First-principles data

- orthorhombic PdSnS [Pca2₁, orthorhombic]: r²SCAN ε_∞ 23.4, ε_ion 8.97, index of refraction 4.84, birefringence δ 0.273, sub-gap reflectivity R 0.432, high-frequency polarizability α_∞ 12.4 Å³ per formula unit
- pyrochlore La₂Hf₂O₇ [Fd3̄m, cubic]: HSE ε_∞ 4.05, index of refraction 2.01, birefringence δ 0.000, sub-gap reflectivity R 0.113, high-frequency polarizability α_∞ 18.8 Å³ per formula unit
- orthorhombic K₂CuVSe₄ [Fddd, orthorhombic]: HSE ε_∞ 5.32, index of refraction 2.31, birefringence δ 0.406, sub-gap reflectivity R 0.156, high-frequency polarizability α_∞ 30.1 Å³ per formula unit
- triclinic GaPO₃Se [P1, triclinic]: r²SCAN ε_∞ 3.21, ε_ion 2.51, index of refraction 1.79, birefringence δ 0.283, sub-gap reflectivity R 0.080, high-frequency polarizability α_∞ 10.8 Å³ per formula unit
- monoclinic BiSb₃Se₆ [P2₁/m, monoclinic]: HSE ε_∞ 14.6, index of refraction 3.83, birefringence δ 0.787, sub-gap reflectivity R 0.343, high-frequency polarizability α_∞ 55.6 Å³ per formula unit
- trigonal ZnCo₂F₆ [P3̄1m, trigonal]: HSE ε_∞ 2.41, index of refraction 1.55, birefringence δ 0.048, sub-gap reflectivity R 0.047, high-frequency polarizability α_∞ 7.82 Å³ per formula unit
- trigonal BaSnV₂O₈ [P3̄, trigonal]: HSE ε_∞ 3.38, index of refraction 1.84, birefringence δ 0.028, sub-gap reflectivity R 0.087, high-frequency polarizability α_∞ 19.7 Å³ per formula unit
- orthorhombic BaB₂O₄ [Pbcn, orthorhombic]: HSE ε_∞ 2.59, index of refraction 1.61, birefringence δ 0.140, sub-gap reflectivity R 0.054, high-frequency polarizability α_∞ 8.16 Å³ per formula unit; vs experimental value: BaB2O4 (R3c): refractive index 1.67 (single crystal); BaB2O4 (β, R3c): size of the birefringence 0.1127 (at 1064 nm)
- monoclinic BaAlTaO₅ [C2/c, monoclinic]: r²SCAN ε_∞ 3.79, ε_ion 15.3, index of refraction 1.95, birefringence δ 0.063, sub-gap reflectivity R 0.103, high-frequency polarizability α_∞ 13.0 Å³ per formula unit
- tetragonal Dy₂O₂Te [I4/mmm, tetragonal]: r²SCAN ε_∞ 6.35, ε_ion 15.8, index of refraction 2.52, birefringence δ 0.301, sub-gap reflectivity R 0.186, high-frequency polarizability α_∞ 14.6 Å³ per formula unit
- triclinic LaBN₂ [P1̄, triclinic]: r²SCAN ε_∞ 6.25, ε_ion 14.5, index of refraction 2.50, birefringence δ 0.194, sub-gap reflectivity R 0.184, high-frequency polarizability α_∞ 7.76 Å³ per formula unit
- Cs2KAl3F12 [R-3m]: r²SCAN ε_∞ 2.04, ε_ion 4.84, index of refraction 1.43, birefringence δ 0.000, sub-gap reflectivity R 0.031, high-frequency polarizability α_∞ 16.6 Å³ per formula unit
- monoclinic CsH₅P₂O₆ [C2/c, monoclinic]: r²SCAN (remark: has imaginary modes) ε_∞ 2.28, index of refraction 1.51, birefringence δ 0.040, sub-gap reflectivity R 0.041, high-frequency polarizability α_∞ 13.4 Å³ per formula unit, highest polar LO phonon frequency 2823 cm^-1
- monoclinic Cs₂KMn(CN)₆ [P2₁/c, monoclinic]: r2SCAN and HSE06 ε_∞ 2.31, ε_ion 2.96, index of refraction 1.52, birefringence δ 0.018, sub-gap reflectivity R 0.043, high-frequency polarizability α_∞ 25.7 Å³ per formula unit
- cinnabar-type HgSe: HSE ε_∞ 9.27, index of refraction 3.04, birefringence δ 0.339, sub-gap reflectivity R 0.256, high-frequency polarizability α_∞ 9.15 Å³ per formula unit; vs experimental value: HgSe (F-43m): electronic permittivity 12.2, refractive index 3.46 (at 589 nm)
- tetragonal Zr₂Ni₂InSb [I4̄2d, tetragonal]: r²SCAN ε_∞ 20.9, ε_ion 5.68, index of refraction 4.57, birefringence δ 0.018, sub-gap reflectivity R 0.411, high-frequency polarizability α_∞ 23.7 Å³ per formula unit
- triclinic GaPSe₂S₂ [P1, triclinic]: HSE ε_∞ 5.72, index of refraction 2.39, birefringence δ 0.100, sub-gap reflectivity R 0.168, high-frequency polarizability α_∞ 21.0 Å³ per formula unit
- triclinic CrSiF₆ [P1̄, triclinic]: HSE ε_∞ 2.06, index of refraction 1.43, birefringence δ 0.017, sub-gap reflectivity R 0.032, high-frequency polarizability α_∞ 5.84 Å³ per formula unit
- monoclinic SnVF₄ [C2/c, monoclinic]: HSE ε_∞ 2.98, index of refraction 1.73, birefringence δ 0.071, sub-gap reflectivity R 0.071, high-frequency polarizability α_∞ 8.32 Å³ per formula unit
- monoclinic Cs₂GeS₄ [C2/m, monoclinic]: HSE ε_∞ 3.58, index of refraction 1.89, birefringence δ 0.163, sub-gap reflectivity R 0.095, high-frequency polarizability α_∞ 24.5 Å³ per formula unit
- trigonal SrPdPtO₆ [P312, trigonal]: HSE ε_∞ 11.0, index of refraction 3.32, birefringence δ 1.749, sub-gap reflectivity R 0.289, high-frequency polarizability α_∞ 23.2 Å³ per formula unit
- paraelectric SbSI: r2SCAN and r2SCAN+rVV10 ε_∞ 9.05, ε_ion 110, index of refraction 3.01, birefringence δ 0.949, sub-gap reflectivity R 0.251, high-frequency polarizability α_∞ 15.7 Å³ per formula unit; vs experimental value: SbSI (phase not stated): electronic permittivity 10 (along c, 295 K), refractive index 2.7 (least principal value)
- monoclinic CuCo(PO₄)₂ [P2₁/m, monoclinic]: HSE ε_∞ 4.53, index of refraction 2.13, birefringence δ 0.671, sub-gap reflectivity R 0.130, high-frequency polarizability α_∞ 18.4 Å³ per formula unit
- MgCrF6 [R-3]: PBEsol+U ε_∞ 2.70, ε_ion 3.66, index of refraction 1.64, birefringence δ 0.020, sub-gap reflectivity R 0.059, high-frequency polarizability α_∞ 8.56 Å³ per formula unit
- rhombohedral Bi₅Al₃Cl₁₂ [R3̄c, rhombohedral]: r2SCAN and r2SCAN+rVV10 ε_∞ 4.09, ε_ion 7.43, index of refraction 2.02, birefringence δ 0.115, sub-gap reflectivity R 0.114, high-frequency polarizability α_∞ 72.0 Å³ per formula unit
- rhombohedral MgZr(SO₄)₃ [R3c, rhombohedral]: HSE ε_∞ 2.45, index of refraction 1.56, birefringence δ 0.018, sub-gap reflectivity R 0.048, high-frequency polarizability α_∞ 19.3 Å³ per formula unit
- trigonal MgZnSeS [P3m1, trigonal]: HSE ε_∞ 4.77, index of refraction 2.18, birefringence δ 0.036, sub-gap reflectivity R 0.138, high-frequency polarizability α_∞ 12.1 Å³ per formula unit
- orthorhombic CsNH₂SO₃ [Pnma, orthorhombic]: HSE ε_∞ 2.29, index of refraction 1.51, birefringence δ 0.028, sub-gap reflectivity R 0.042, high-frequency polarizability α_∞ 8.64 Å³ per formula unit
- trigonal BaMg₂Bi₂ [P3̄m1, trigonal]: r2SCAN and r2SCAN+rVV10 ε_∞ 10.5, ε_ion 5.52, index of refraction 3.24, birefringence δ 0.001, sub-gap reflectivity R 0.279, high-frequency polarizability α_∞ 30.7 Å³ per formula unit
- monoclinic La₂CuFeO₆ [C2/m, monoclinic]: HSE ε_∞ 8.19, index of refraction 2.86, birefringence δ 0.098, sub-gap reflectivity R 0.232, high-frequency polarizability α_∞ 19.9 Å³ per formula unit
- rhombohedral ZnSn(SO₄)₂ [R3̄, rhombohedral]: HSE ε_∞ 3.34, index of refraction 1.83, birefringence δ 0.065, sub-gap reflectivity R 0.086, high-frequency polarizability α_∞ 14.8 Å³ per formula unit
- Pb3Mn5V2O16 [P-3m1]: HSE ε_∞ 6.03, index of refraction 2.46, birefringence δ 0.146, sub-gap reflectivity R 0.178, high-frequency polarizability α_∞ 48.5 Å³ per formula unit